[LAK on r²SCAN geometries] amorphous Ga-Zn oxide (Ga:Zn = 1:1), Ga atom (bonded to 4 O; 3.39 Å from the defect) at an O vacancy (charge 0; the missing O was bonded to 2 Ga and 1 Zn; nearest metals Ga at 1.4 Å, Zn at 1.9 Å, Ga at 2.0 Å, Ga at 3.3 Å and Ga at 3.4 Å) (remark: such values missed their lab check; a learned potential made the glass): NQCC C_Q for Ga-71 = -12.1 MHz
[r2SCAN] amorphous Ga-Zn mixed oxide with a molar Ga-to-Zn ratio of 2:1, Ga atom (bonded to 4 O; 3.98 Å from the defect) at an O vacancy holding one H (charge -1; as H on metal; the missing O was bonded to 3 Ga; nearest metals Ga at 1.7 Å, Ga at 1.8 Å, Ga at 2.2 Å, Zn at 2.9 Å and Ga at 3.1 Å) (remark: such values missed their lab check; a learned potential made the glass; metals trap two of the electrons): NQCC C_Q for Ga-71 = 15.3 MHz, electric-field-gradient (EFG) asymmetry η = 0.55
[r2SCAN] amorphous Ga2O3 (a-Ga2O3), Ga atom (bonded to 4 O; to 5 O without the defect; 2.07 Å from the defect) at an O vacancy holding one H (charge +1; as H on metal; the missing O was bonded to 3 Ga; nearest metals Ga at 1.9 Å, Ga at 2.1 Å, Ga at 2.1 Å, Ga at 3.0 Å and Ga at 3.2 Å) (remark: such values missed their lab check; a learned potential made the glass): NQCC C_Q for Ga-71 = -23.9 MHz, electric-field-gradient (EFG) asymmetry η = 0.87
[LAK on r²SCAN geometries] amorphous In-Ga mixed oxide with a molar In-to-Ga ratio of 1:5, Ga atom (bonded to 5 O; 3.82 Å from the defect) at an O vacancy holding two H (charge +2; as one H on metal and a hydroxyl; the missing O was bonded to 3 Ga; nearest metals Ga at 1.8 Å, Ga at 2.1 Å, Ga at 2.1 Å, Ga at 3.1 Å and Ga at 3.6 Å) (remark: such values missed their lab check; a learned potential made the glass; the sign means little, as η is near 1): NQCC C_Q for Ga-71 = 12.6 MHz
[r2SCAN] amorphous In-Ga oxide (In:Ga = 1:1), Ga atom (bonded to 5 O; 3.35 Å from the defect) at interstitial H (charge -1; as a hydroxyl; nearest metals In at 2.5 Å, In at 2.5 Å, In at 2.6 Å, In at 2.8 Å and Ga at 3.0 Å) (remark: such values missed their lab check; a learned potential made the glass; metals trap two of the electrons, and in HSE06 such forms are almost never as stable as charge +1; includes a lasting rearrangement of the glass): NQCC C_Q for Ga-71 = -31.2 MHz, electric-field-gradient (EFG) asymmetry η = 0.62
[r2SCAN] amorphous In-Ga mixed oxide with a molar In-to-Ga ratio of 1:2, Ga atom (bonded to 4 O at 1.82 to 1.92 Å), quenched structure 8, no defects (remark: such values missed their lab check; a learned potential made the glass): NQCC C_Q for Ga-71 = -14.8 MHz, electric-field-gradient (EFG) asymmetry η = 0.48
[r2SCAN] amorphous indium gallium zinc oxide with an atomic ratio of In:Ga:Zn = 1:4:1, Ga atom (bonded to 6 O; 4.00 Å from the defect) at interstitial H (charge -1; as a hydroxyl; nearest metals Ga at 2.4 Å, Ga at 2.6 Å, Zn at 2.7 Å, Ga at 2.8 Å and In at 3.0 Å) (remark: such values missed their lab check; a learned potential made the glass; it may ionize in a larger cell; metals trap two of the electrons, and in HSE06 such forms are almost never as stable as charge +1): NQCC C_Q for Ga-71 = 9.2 MHz, electric-field-gradient (EFG) asymmetry η = 0.82
[r2SCAN] amorphous Ga-Zn mixed oxide with a molar Ga-to-Zn ratio of 5:1, Ga atom (bonded to 4 O at 1.81 to 1.90 Å) (the lower in coupling of 2 such), quenched structure 7, no defects (remark: such values missed their lab check; a learned potential made the glass): NQCC C_Q for Ga-71 = -17.1 MHz, electric-field-gradient (EFG) asymmetry η = 0.85